DFT results

## CaYIr₄ [F4̄3m]
WC results
density of states within about 0.2 eV of the Fermi level: 0.896 states/eV per atom

## Sc2C3N6 [C2/m]
GGA-PBEsol results
bulk modulus: 125 GPa

## KTlS [P21/m]
GGA-PBEsol results
remark: without LO-TO splitting
highest zone-center phonon: 207 cm⁻¹

## TiTa₂V₃C₃ [P3m1]
r²SCAN+SOC results
density of states within about 0.2 eV of the Fermi level: 0.538 states/eV per atom

## LiRuF₆ [P312], -1.2% equibiaxial strain in (0001)
SevenNet-l3i5+D3(BJ) (machine-learned potential) results
energy relative to the unstrained cell: 0.693 meV/atom
mean in-plane stress, positive in tension: -0.800 GPa

## TaZrC [P31m]
HSE results
formation energy: -0.62 eV per atom

## ordered Sc₀.₆In₀.₄N [Immm]
r²SCAN results
remark: doubtful
electron effective mass: 0.51 electron masses

## ordered Cd₀.₄Zn₀.₆Te [I4̄m2]
bond-order (force field) results
remark: without LO-TO splitting
highest zone-center phonon: 237 cm⁻¹